Simulation summary

At the PBE level, a (10-10)-oriented cobalt aluminide surface [R-3m] (3.9-Å-thick slab) shows a work function of 4.3 eV.

At the r2SCAN level, the (010) surface of AuCuSn2 [Imm2] (5.2 Å film) shows a work function of 4.5 eV.

According to PBEsol, a (100)-oriented Au2Pt3Ag surface [C2] (9.3-Å-thick slab) has a work function of 5.6 eV.

According to r2SCAN, a sheet of CuTe has a work function of 4.7 eV.

According to r2SCAN, a (001) film of Co (about 14 Å thick) has a work function of 4.4 eV.

At the PBEsol level, a (100)-oriented ScLa3 surface [Imm2] (5.4-Å-thick slab) shows a work function of 2.9 eV.

At the LDA level, the (010) surface of Ni2GeSi [Pmc21] (11.3 Å film) shows a work function of 4.4 eV.

At the RPBE level, a (110)-oriented AgNaO surface [F-43m] (9.9-Å-thick slab) shows a work function of 3.2 eV.

At the LDA level, the (10-10) surface of SiC [P63/mmc] (9.9 Å film) shows a work function of 6.1 eV. Measurements on SiC (phase not stated) find a work function of 4.4 eV.

According to PBEsol, a (0001)-oriented 2H-silver surface (21.1-Å-thick slab) (remark: doubtful: the k-mesh, or the interpolation on it, may be too coarse) has a work function of 4.6 eV. As measured, Ag (Fm-3m) has a work function of 4.6 eV.

According to LDA, a (11-20)-oriented δ-tungsten mononitride surface [P-6m2] (10.0-Å-thick slab) has a work function of 4.8 eV. Measurements on WN (phase not stated) find a work function of 5 eV (capacitor top electrode material).

According to PBEsol, the (100) surface of Zr2Si [I4/mcm] (6.6 Å film) has a work function of 2.8 eV.

According to PBEsol, a (100)-oriented TiHfGe2Si2 surface [C2] (4.3-Å-thick slab) has a work function of 4.3 eV.

According to PBEsol, Bi substituting for Te in a sheet of HfTeS2 (25% Bi) (remark: doubtful) has a work function of 4.7 eV.

According to PBEsol, a (11-20)-oriented TaSiC2 surface [P6_3mc] (8.0-Å-thick slab) has a work function of 4.0 eV.

According to r2SCAN, the (101) surface of C16 Zr2Ni [I4/mcm] (6.1 Å film) has a work function of 3.6 eV.